Computed values

Task: estimate the r2SCAN meta-GGA result for the interface between AuY and a-HfO2 (remark: a learned potential made the glass; this method failed a lab check: effective work function on HfO₂).
Answer: effective work function 3.48 eV

Q: What does HSE06+SOC give for the Ga0.375In0.625As/In0.3125Al0.5625Ga0.125Sb heterojunction, pseudomorphic on GaSb(001)?
A: The Ec(In0.3125Al0.5625Ga0.125Sb) - Ec(In0.625Ga0.375As) is 1.35 eV, the Ev(In0.625Ga0.375As) - Ev(In0.3125Al0.5625Ga0.125Sb) is -0.357 eV, the calculated bandgap of Ga0.375In0.625As is 0.168 eV and the calculated bandgap of In0.3125Al0.5625Ga0.125Sb is 1.16 eV.